First-principles data

According to r2SCAN+rVV10, SrSb₂F₁₀ (space group Cc, no. 9) has an interlayer binding energy without relaxation of the isolated layer of 59.2 meV/Å², a bulk interlayer spacing of 7.99 angstrom and a closest interlayer contact distance of 2.78 angstrom.
At the r²SCAN level, the (011) surface of MnFeCo6 (space group Amm2) (ending in 2 Co over 2 Co and FeCo and, on the other side, ending in MnCo over FeCo) shows a mean E_surf of 2.63 J m-2 and an azimuthally averaged mean surface stress (tensile > 0) of 1.9 N/m.
According to r2SCAN+rVV10 with HSE06 band edges, Sr on Ag's site in CaLaAgTe3 (space group P21/m) has an E(+/0) - E_VBM of 1.23 eV and an E_CBM - E(+/0) of 0.02 eV.
At the r²SCAN level, the CuPt₂S₄ (001) surface (space group P2/m, no. 10) (outermost layer a half-occupied layer of Pt, subsurface Cu) shows a depth of empty surface states below the conduction band minimum of 0.30 eV and an isotropic surface stress f (tensile positive) of -0.1 N/m.
At the r2SCAN+rVV10 level, the MgGa₂SnAs₄ (101) surface (space group I4̄2m, no. 121) (outermost layer a half-occupied layer of Mg, subsurface As, from the bulk band edges) shows a CBM depth below vacuum of 3.99 eV.
At the r²SCAN level, the Pt₇Cu (110) surface (space group Fm3̄m, no. 225) (outermost layer 4 Pt, subsurface Pt₃Cu and, on the other side, outermost layer Pt₃Cu, subsurface 4 Pt) shows a mean E_surf of 2.14 J m-2 and an azimuthally averaged mean surface stress (tensile > 0) of 2.1 N/m.
According to r²SCAN, the (010) surface of Gd4B3C4 (space group P2/m) (ending in Gd2B2C2 over Gd2BC2) has an E_vac − E_F of 3.48 eV.
According to r²SCAN, the Ag₂TeS₃ (010) surface (space group Cc, no. 9) (outermost layer S, subsurface Ag, from the bulk band edges) has an IP of 6.07 eV.
According to r2SCAN+rVV10, the AgGaTeSe (111̄) surface (space group Cc, no. 9) (outermost layer Ag, subsurface Se and, on the other side, outermost layer Te, subsurface Ga) has a mean E_surf of 0.45 J m-2 and an azimuthally averaged mean surface stress (tensile > 0) of 0.1 N/m.
According to r2SCAN+rVV10 with HSE06 band edges, Sn on Bi's site in Bi2O2Se (space group C2/c) has a full width at half maximum of the emission band at 300 K for hole capture at charge -1 of 0.39 eV.
At the r²SCAN level, neutral V_O in titanite-type CaAlTaO₅ (8f site at (0.19, 0.44, 0.91), O-rich conditions) shows a defect formation enthalpy ΔH_f of 6.55 eV.
At the r2SCAN+rVV10 level, the (100) surface of Ba4Hf3S10 (space group I4/mmm) (ending in Ba4Hf3S10 over Ba4Hf3S10) shows a filled surface-state level above E_v of 0.67 eV and an isotropic surface stress f (tensile positive) of 0.9 N/m.
At the HSE level, the CuAlTeS (111̄) surface (space group Cc, no. 9) (outermost layer Cu, subsurface S, from the bulk band edges) shows a CBM depth below vacuum of 3.20 eV.
At the r²SCAN level, Cl_O–Fᵢ in monoclinic ZrO₂ (space group P2₁/c, no. 14) (remark: F_i(+1) can rearrange into a lower defect; F_i can rearrange into a lower defect) shows a binding energy for Cl_O[+] + Fᵢ[+] → (Cl_O-Fᵢ)[2+] (> 0 is attractive) of 1.52 eV.
According to HSE, the CaAl₂O(BO₃)₂ (011̄8) surface (space group R3̄c, no. 167) (outermost layer O, subsurface Al, O and O, from the bulk band edges) has a CBM depth below vacuum of 1.87 eV.
According to HSE, Cl_Se–V_Zn in cubic ZnSe has a binding energy for E_F = E_v + E_g/2 (> 0 is attractive) of 1.32 eV, a binding energy for n-type limit, E_F = E_c (> 0 is attractive) of 1.32 eV and a binding energy for neutral pair from neutral constituents (> 0 is attractive) of 2.81 eV.